the reaction TiI* → Ti* + I* on Al-terminated Al3Ti(110) precovered with 10.7 C per nm², 1.4 nm² cell
functional: r2SCAN+rVV10//rev-vdW-DF2
remark: the same calculation in rev-vdW-DF2 missed its lab check on clean surfaces' barriers; the layer has a lower arrangement that the search missed; the surface itself rearranges; may include a further rebuilding of the surface
ETS(covered) − ETS(clean), both relative to the gas phase: -2.86 eV

the reaction Rh(CH2CHCH2)3* + H* → Rh(CH2CHCH2)2* + CH3CHCH2* on Rh(211) precovered with 11.2 H per nm², 1.78 nm² cell
functional: optB88-vdW//rev-vdW-DF2
remark: the same calculation in rev-vdW-DF2 missed its lab check on clean surfaces' barriers; a lower path, on which other bonds change too, may exist; the clean surface's value is doubtful; the barrier may be too low, as DFT didn't follow the whole path; the clean surface's cell may differ in width; it binds differently on the clean surface
ETS(covered) − ETS(clean), both relative to the gas phase: 1.38 eV

reaction Ir(hfac)(CO)2* → Ir(CO)2* + hfac* on Ir(211) precovered with 7.7 NH per nm², 1.82 nm² cell, hfac: hexafluoroacetylacetonate
functional: r2SCAN+rVV10//rev-vdW-DF2
remark: the same calculation in rev-vdW-DF2 missed its lab check on clean surfaces' barriers; the barrier may be far too high, as the path may not begin at the reactant's lowest pose; DFT didn't follow the whole path; it binds differently on the clean surface
ETS(covered) − ETS(clean), both relative to the gas phase: 3.40 eV

reaction Ru(Me-amd)2(CO)2* → Ru(Me-amd)2(CO)* + CO* on Ru(0001) precovered with 15.7 Zn per nm², 1.59 nm² cell, Me-amd: N,N'-dimethylacetamidinate
functional: r2SCAN+rVV10//rev-vdW-DF2
remark: the same calculation in rev-vdW-DF2 missed its lab check on clean surfaces' barriers; the clean surface was searched harder than the layer; it binds differently on the clean surface
ETS(covered) − ETS(clean), both relative to the gas phase: 5.36 eV